## bare monoclinic HfO2(-111), one impact of a neutral 50 eV Ar atom, incident at 30° from the normal, on a line that passes 0.55 Å from Hf 1.2 Å below the top and 1.68 Å from O 0.6 Å below the top, slab at 0 K, at the moment of the greatest force on the projectile
r²SCAN+rVV10 on r²SCAN geometries results
remark: not checked against measurements; one trajectory, not a mean
potential energy (relative to the slab at rest and the projectile far away): 36.83 eV